Calculations on a (100)-oriented surface of Ba₂CaS₃ (#71) (thickness t = 6.4 Å) with N12-SX yield a calculated lowest direct band-gap energy E_dir of 2.102 eV.